When CrMoP2 (P-3m1) (3 + 3 superlattice) is calculated with DFT-r2SCAN, the ΔHf is -0.52 eV/atom.
We ran PET-OMAD-S (machine-learned potential) on Zr2Ta2Pt4SiGe3 (P1) (2 + 2 superlattice) and found that its ΔHf is -0.83 eV/atom.
We ran AM05 on tetragonal LaYPt4Ga4 intermetallic (#99) (m/n superlattice, m = 1, n = 1) (remark: doubtful: it includes the strain energy of another functional's geometry) and found that its ΔHf is -0.94 eV/atom.
When tetragonal CuIn2AsS2 (#119) is calculated with PET-OMat-S (machine-learned potential), the ΔHf is -0.38 eV/atom.
When hexagonal ordered AlAs0.5P0.5 (#187) (m/n superlattice, m = 3, n = 3) is calculated with PET-MAD-S 1.6 (machine-learned potential), the ΔHf is -0.36 eV/atom.
When monoclinic lanthanum gadolinium tantalum oxide (LaGdTa2O8) (#3) (m/n superlattice, m = 1, n = 1) is calculated with DFT-r2SCAN (remark: doubtful: it includes the strain energy of another functional's geometry), the ΔHf is -3.54 eV/atom.
We ran PET-OMat-S (machine-learned potential) on monoclinic AgPtCu2 intermetallic (#10) (m/n superlattice, m = 1, n = 1) and found that its ΔHf is -0.01 eV/atom.
We ran DFT-HSE06 on cubic SbRh3 (#221) and found that its ΔHf is -0.48 eV/atom.